ZrMo3Se3Te5 [Pm], two-dimensional structure, 1 ML by r²SCAN+rVV10 -> calculated E_g 0.0 eV
Mg8S4Se3Te [P3m1], neutral S vacancy (site 3 of 4), relative to the pure elements, supercell of 48 atoms by r2SCAN meta-GGA -> formation energy E_f 4.9 eV
SbAs4P3 [R3m] by DFT (PBEsol) -> volume per atom 21 Å³ per atom
Ga4AlPN4 [Imm2] by DFT (PBEsol) -> volume per atom 13 Å³ per atom
MoFeGa intermetallic [I4mm], (1 0 0) surface, film thickness 7.1 Å by revPBE (remark: doubtful) -> WF 3.5 eV
Ga6N5P [P3m1] by DFT (PBEsol) -> DOS within ~0.4 eV of E_F 0.055 states/eV per atom
LuY intermetallic [R-3m], (10-10) surface, film thickness 7.0 Å by DFT (PBEsol) -> E_surf 1.2 J m⁻²
Fe3Al2Si3 (iron aluminum silicide) [P-1], (1 0 0) surface, film thickness 8.4 Å by BLYP -> largest single-site spin moment (m_max) 1.248 μB
AlCu intermetallic [R-3m], (11-20) surface, film thickness 5.6 Å by DFT-LDA -> WF 4.1 eV
TaNbN2 (tantalum niobium nitride) [Cmc21], substitutional Hf impurity at the Ta site, 1/8 substitution by r2SCAN meta-GGA -> length of lattice vector a 5.762 Å, length of lattice vector b 5.903 Å, c 5.117 Å, ⟨d⟩ from the doped site to its 6 NNs 2.264 Å, relative change in mean atomic volume 0.595 %
Bi2Sb2STe2Se3 [Cm] by DFT-LDA (remark: doubtful: it includes the strain energy of another functional's geometry) -> E_mix (ref. Bi2Sb2STe5 and Bi2Sb2SSe5, both C2/m) -10.61 meV per atom
Fe2AsCl, sheet by DFT (PBE) -> DOS within ~0.4 eV of E_F 0.505 states/eV per atom, spin polarization P close to the Fermi level 22.01 %, largest single-site spin moment (m_max) 2.348 μB